At the HSE06 on r2SCAN+rVV10 geometries level, an Gd_Hf + V_O complex at the (100)-plane 180° domain wall in Pca2₁ orthorhombic Hf0.5Zr0.5O2 (tetragonal pattern reversed across the wall, polar layers in register, cations ordered plane by plane alternating along c, charge +1, defect at (0, 0, 0) and (0.25, -0.25, 0.25) of the non-polar parent's unit cell, O on a 3-fold site, 51 Å² of wall per defect, wall moves with O crossing the cation plane) (remark: not checked against measurements; the wall slides freely from some places; a well on the path isn't counted; uncorrected for its images' field, which can attract the wall) shows a largest overall uphill energy for the domain wall to get past the defect, easier of the two directions of 1.566 eV and an overall activation energy for the domain wall to cross the defect, harder direction of 1.600 eV.